Calculated properties

Q: What does rev-vdW-DF2 give for H2 adsorbed on the H-precovered (14.9 nm⁻²), Al/Ni-terminated NiAl(110) surface (simulation cell of 0.94 nm² in the surface plane)?
A: The H–H bond length in the adsorbate is 0.75 angstrom.